First-principles data

HSE (25% exact exchange in Si, 33% in Ge) defect energies with mass action gives Ge:Ga (N_Ga = 10^20.22 cm⁻³, T_growth = 600 °C) a log₁₀ of the free-hole density n_h in cm⁻³ of 20.22.
r²SCAN gives NaPF6 in Fm-3m a magnetic moment per atom of 0.00 Bohr magnetons per atom.
VASP (tuned hybrid, single points) predicts that a hole in corundum-structured In2O3 under strains of −2% and +1.3% has a polaron binding energy of 0.328 eV, a hopping activation energy E_a of 0.244 eV and an optical trap depth of 1.57 eV.
r2SCAN+rVV10 predicts that SrAgSb in P4/nmm has a magnetic moment per atom of 0.00 Bohr magnetons per atom.
r²SCAN gives the O_i defect in double perovskite barium gadolinium niobate in I4/m, #87 a binding energy E_b of one inserted O atom of -0.64 eV, a partial atomic volume of a single added O atom of 7.4 Å3 and an O-induced change in net cell magnetic moment (one atom added) of 0.00 μB.
VASP (PBEsol, Makov-Payne) predicts that C in Al42In6N48 has a (+1/−1) charge transition level (CTL) depth of 0.531 eV and a correlation energy U of the defect center of 0.943 eV.
r²SCAN predicts that NiSiW in Cmcm, #63 has an atomic volume of 12.1 Å³ per atom.
VASP (PBE) predicts that Cd in 1000 nm of Ga18In18N36, doped to 1e17 cm⁻³ has a defect level above the VBM of 0.2221 eV, a decimal logarithm of the non-radiative Shockley–Read–Hall lifetime of -4.63 s and a power conversion efficiency of 22.9 %.